Calculated properties

According to DFT (r2SCAN), Ni3InAs [Pbcm] has a number of electrons in occupied 4s states per As atom of 1.6, a normalized first moment of the occupied As 4s projected density of states about EF of -12.51 eV, a number of electrons in occupied 4p states per As atom of 3.7 and a normalized first moment of the occupied As 4p projected density of states about EF of -5.25 eV. According to DFT (r2SCAN), BaGa2B2O7 [Cmcm] has a number of electrons in occupied 2p states per B atom of 1.1, a B 2p-band center vs. VBM (occupied states) of -4.51 eV, a number of electrons in occupied 2p states per O atom of 5.0 and an O 2p-band center vs. VBM (occupied states) of -2.29 eV. According to r²SCAN+rVV10, orthorhombic La₃MgO [No. 65] has a number of electrons in occupied 5d states per La atom of 2.2, a normalized first moment of the occupied La 5d projected density of states about EF of -1.24 eV, a number of electrons in occupied 4f states per La atom of 0.1, a normalized first moment of the occupied La 4f projected density of states about EF of -1.90 eV, a number of electrons in occupied 2p states per O atom of 4.7 and a normalized first moment of the occupied O 2p projected density of states about EF of -5.27 eV. At the DFT (r2SCAN) level, monoclinic Ba₃Ir₂Sn₄ [No. 12] shows a number of electrons in occupied 5p states per Sn atom of 3.2 and a normalized first moment of the occupied Sn 5p projected density of states about EF of -2.37 eV. At the DFT (r2SCAN) level, monoclinic Hf₄Ir₂In₅ [No. 10] shows a number of electrons in occupied 5d states per Hf atom of 3.0, a normalized first moment of the occupied Hf 5d projected density of states about EF of -2.78 eV, a number of electrons in occupied 5d states per Ir atom of 7.9, a normalized first moment of the occupied Ir 5d projected density of states about EF of -3.60 eV, a number of electrons in occupied 5s states per In atom of 1.1 and a normalized first moment of the occupied In 5s projected density of states about EF of -6.06 eV. At the DFT (r2SCAN) level, monoclinic BaGaNbO₅ [No. 15] shows a number of electrons in occupied 4d states per Nb atom of 2.5, a Nb 4d-band center vs. VBM (occupied states) of -3.30 eV, a number of electrons in occupied 2p states per O atom of 5.0 and an O 2p-band center vs. VBM (occupied states) of -1.85 eV. According to DFT (r2SCAN), orthorhombic Y₂In₃Sn₃ [No. 47] has a number of electrons in occupied 5s states per Sn atom of 1.4, a normalized first moment of the occupied Sn 5s projected density of states about EF of -7.16 eV, a number of electrons in occupied 5p states per Sn atom of 2.5 and a normalized first moment of the occupied Sn 5p projected density of states about EF of -3.10 eV. According to DFT (r2SCAN), rhombohedral Sc₄RhGa₂Al [No. 166] has a number of electrons in occupied 4p states per Ga atom of 2.5, a normalized first moment of the occupied Ga 4p projected density of states about EF of -2.76 eV, a number of electrons in occupied 3p states per Al atom of 2.3 and a normalized first moment of the occupied Al 3p projected density of states about EF of -2.81 eV. At the r²SCAN+U level, rhombohedral NiSc₂SnO₆ [No. 146] shows a number of electrons in occupied 3d states per Ni atom of 8.2, a Ni 3d-band center vs. VBM (occupied states) of -2.23 eV, a number of electrons in occupied 3d states per Sc atom of 1.2, a Sc 3d-band center vs. VBM (occupied states) of -2.67 eV, a number of electrons in occupied 5s states per Sn atom of 0.6 and a Sn 5s-band center vs. VBM (occupied states) of -6.35 eV. At the DFT (r2SCAN) level, PdZn2 [Cmcm] shows a number of electrons in occupied 4d states per Pd atom of 9.6, a normalized first moment of the occupied Pd 4d projected density of states about EF of -3.41 eV, a number of electrons in occupied 3d states per Zn atom of 10 and a normalized first moment of the occupied Zn 3d projected density of states about EF of -7.65 eV. According to r²SCAN+rVV10, RaUBr6 [Cc] has a number of electrons in occupied 6d states per U atom of 2.2, a number of electrons in occupied 5f states per U atom of 2.9, a U 5f-band center vs. VBM (occupied states) of -0.74 eV, a number of electrons in occupied 4p states per Br atom of 5.4 and a Br 4p-band center vs. VBM (occupied states) of -2.54 eV. At the DFT (r2SCAN) level, tetragonal Nb₅Pd₄Si₄ [No. 87] shows a number of electrons in occupied 4d states per Nb atom of 4.3, a normalized first moment of the occupied Nb 4d projected density of states about EF of -2.34 eV, a number of electrons in occupied 4d states per Pd atom of 9.2, a normalized first moment of the occupied Pd 4d projected density of states about EF of -3.89 eV, a number of electrons in occupied 3p states per Si atom of 2.9 and a normalized first moment of the occupied Si 3p projected density of states about EF of -3.79 eV. At the DFT (r2SCAN) level, monoclinic YNi₃Si₂ [No. 12] shows a number of electrons in occupied 4d states per Y atom of 2.3, a normalized first moment of the occupied Y 4d projected density of states about EF of -2.93 eV, a number of electrons in occupied 3d states per Ni atom of 8.9, a normalized first moment of the occupied Ni 3d projected density of states about EF of -2.32 eV, a number of electrons in occupied 3p states per Si atom of 3.1 and a normalized first moment of the occupied Si 3p projected density of states about EF of -3.77 eV. According to r²SCAN+U, orthorhombic Bi₂MnSbO₈ [No. 65] has a number of electrons in occupied 5s states per Sb atom of 0.7, a normalized first moment of the occupied Sb 5s projected density of states about EF of -9.21 eV, a number of electrons in occupied 5p states per Sb atom of 1.1, a normalized first moment of the occupied Sb 5p projected density of states about EF of -5.82 eV, a number of electrons in occupied 2p states per O atom of 5.0 and a normalized first moment of the occupied O 2p projected density of states about EF of -3.79 eV. According to DFT (r2SCAN), hexagonal Zr₆CoSi₂ [No. 189] has a number of electrons in occupied 4d states per Zr atom of 3.1, a normalized first moment of the occupied Zr 4d projected density of states about EF of -1.62 eV, a number of electrons in occupied 3d states per Co atom of 7.9, a normalized first moment of the occupied Co 3d projected density of states about EF of -1.99 eV, a number of electrons in occupied 3p states per Si atom of 3.0 and a normalized first moment of the occupied Si 3p projected density of states about EF of -2.57 eV. According to DFT (r2SCAN), orthorhombic Ag₃Au₃Ga₂ [No. 63] has a number of electrons in occupied 4d states per Ag atom of 9.8, a normalized first moment of the occupied Ag 4d projected density of states about EF of -4.77 eV, a number of electrons in occupied 5d states per Au atom of 9.7, a normalized first moment of the occupied Au 5d projected density of states about EF of -4.90 eV, a number of electrons in occupied 4s states per Ga atom of 1.4 and a normalized first moment of the occupied Ga 4s projected density of states about EF of -6.63 eV. At the DFT (r2SCAN) level, tetragonal YAm₄N₅ [No. 87] shows a number of electrons in occupied 2p states per N atom of 3.9 and a normalized first moment of the occupied N 2p projected density of states about EF of -2.74 eV. According to DFT (r2SCAN), tetragonal Y₂PtCu₃Ga₄ [No. 115] has a number of electrons in occupied 4d states per Y atom of 2.1, a normalized first moment of the occupied Y 4d projected density of states about EF of -2.44 eV, a number of electrons in occupied 5d states per Pt atom of 9.0, a normalized first moment of the occupied Pt 5d projected density of states about EF of -3.70 eV, a number of electrons in occupied 3d states per Cu atom of 9.7 and a normalized first moment of the occupied Cu 3d projected density of states about EF of -3.47 eV. At the r²SCAN+U level, tetragonal BiMnSbO₆ [No. 102] shows a number of electrons in occupied 5s states per Sb atom of 0.7, a normalized first moment of the occupied Sb 5s projected density of states about EF of -9.43 eV, a number of electrons in occupied 5p states per Sb atom of 1.1, a normalized first moment of the occupied Sb 5p projected density of states about EF of -6.07 eV, a number of electrons in occupied 2p states per O atom of 5.0 and a normalized first moment of the occupied O 2p projected density of states about EF of -4.00 eV. At the DFT (r2SCAN) level, tetragonal Mg₂HgCdS₄ [No. 121] shows a number of electrons in occupied 5d states per Hg atom of 10, a Hg 5d-band center vs. VBM (occupied states) of -5.79 eV, a number of electrons in occupied 4d states per Cd atom of 10, a Cd 4d-band center vs. VBM (occupied states) of -7.37 eV, a number of electrons in occupied 3p states per S atom of 5.3 and a S 3p-band center vs. VBM (occupied states) of -1.81 eV. At the DFT (r2SCAN) level, TaPd12Zn3 [P4/mmm] shows a number of electrons in occupied 5d states per Ta atom of 3.6, a normalized first moment of the occupied Ta 5d projected density of states about EF of -3.42 eV, a number of electrons in occupied 4d states per Pd atom of 9.4, a normalized first moment of the occupied Pd 4d projected density of states about EF of -2.78 eV, a number of electrons in occupied 3d states per Zn atom of 10 and a normalized first moment of the occupied Zn 3d projected density of states about EF of -6.92 eV. At the DFT (r2SCAN) level, hexagonal SmZnSn [No. 194] shows a number of electrons in occupied 5p states per Sn atom of 3.4 and a normalized first moment of the occupied Sn 5p projected density of states about EF of -2.50 eV. According to r²SCAN+U, monoclinic Ba₂Mn(OH)₆ [No. 14] has a number of electrons in occupied 1s states per H atom of 0.3 and a H 1s-band center vs. VBM (occupied states) of -6.70 eV. At the DFT (r2SCAN) level, La3Au4In7 [C2/m] shows a number of electrons in occupied 5d states per La atom of 2.2, a normalized first moment of the occupied La 5d projected density of states about EF of -2.29 eV, a number of electrons in occupied 4f states per La atom of 0.2, a normalized first moment of the occupied La 4f projected density of states about EF of -1.69 eV, a number of electrons in occupied 5d states per Au atom of 9.5 and a normalized first moment of the occupied Au 5d projected density of states about EF of -4.99 eV. According to DFT (r2SCAN), tetragonal YNiSn₃ [No. 107] has a number of electrons in occupied 5p states per Sn atom of 2.7 and a normalized first moment of the occupied Sn 5p projected density of states about EF of -3.59 eV. According to r²SCAN+rVV10, GdThAs2 [R-3m] has a number of electrons in occupied 5d states per Gd atom of 2.1, a number of electrons in occupied 4f states per Gd atom of 7.1, a normalized first moment of the occupied Gd 4f projected density of states about EF of -5.70 eV, a number of electrons in occupied 6d states per Th atom of 2.6, a number of electrons in occupied 5f states per Th atom of 0.5 and a normalized first moment of the occupied Th 5f projected density of states about EF of -2.16 eV. According to DFT (r2SCAN), trigonal VMnFe [No. 156] has a number of electrons in occupied 3d states per V atom of 3.9, a normalized first moment of the occupied V 3d projected density of states about EF of -2.19 eV, a number of electrons in occupied 3d states per Mn atom of 5.9, a normalized first moment of the occupied Mn 3d projected density of states about EF of -2.25 eV, a number of electrons in occupied 3d states per Fe atom of 6.8 and a normalized first moment of the occupied Fe 3d projected density of states about EF of -2.48 eV. According to DFT (r2SCAN), Sc2V2Ge2N [I4/mmm] has a number of electrons in occupied 3d states per Sc atom of 1.8, a normalized first moment of the occupied Sc 3d projected density of states about EF of -2.36 eV, a number of electrons in occupied 3d states per V atom of 3.7, a normalized first moment of the occupied V 3d projected density of states about EF of -2.25 eV, a number of electrons in occupied 4s states per Ge atom of 1.4 and a normalized first moment of the occupied Ge 4s projected density of states about EF of -9.09 eV. According to r²SCAN+rVV10, monoclinic BaPbMgTe₃ [No. 11] has a number of electrons in occupied 5p states per Ba atom of 6.0, a Ba 5p-band center vs. VBM (occupied states) of -13.17 eV, a number of electrons in occupied 6s states per Pb atom of 2.0, a Pb 6s-band center vs. VBM (occupied states) of -7.04 eV, a number of electrons in occupied 6p states per Pb atom of 1.8 and a number of electrons in occupied 5s states per Te atom of 1.8. At the DFT (r2SCAN) level, orthorhombic RbCuCdF₆ [No. 74] shows a number of electrons in occupied 2p states per F atom of 5.7 and a F 2p-band center vs. VBM (occupied states) of -2.16 eV. According to DFT (r2SCAN), rhombohedral Sc₂InP [No. 166] has a number of electrons in occupied 3p states per P atom of 4.0 and a normalized first moment of the occupied P 3p projected density of states about EF of -3.21 eV. At the DFT (r2SCAN) level, tetragonal Sr₂Ir₃AuGa₄ [No. 115] shows a number of electrons in occupied 5d states per Ir atom of 8.3, a normalized first moment of the occupied Ir 5d projected density of states about EF of -2.49 eV, a number of electrons in occupied 5d states per Au atom of 9.6, a normalized first moment of the occupied Au 5d projected density of states about EF of -5.50 eV, a number of electrons in occupied 4s states per Ga atom of 1.3 and a normalized first moment of the occupied Ga 4s projected density of states about EF of -6.92 eV.